First-principles data

Calculations on a Zn atom (bonded to 4 O at 1.96 to 2.01 Å) (the higher in coupling of 2 such) in a-In-Zn-O (cation ratio In:Zn = 1:2) (quenched structure 6, no defects) with HSE06 on r²SCAN geometries (remark: such values missed their lab check; a learned potential made the glass) yield a nuclear quadrupole coupling constant C_Q of ⁶⁷Zn of 33.2 MHz.